DFT results

Within HSE06 hybrid DFT, La on Ge's site in rutile GeO2 [P42/mnm] (with the pure elements as reservoirs) (remark: a hybrid suits this metal reservoir poorly; not checked against measurements) is found to have a defect formation enthalpy with the Fermi energy at midgap of 0.77 eV, a most stable charge state with the Fermi level at midgap of -1 e, a formation energy at the VBM for charge state 0 of 1.89 eV and a formation energy at the VBM for charge state -1 of 2.65 eV.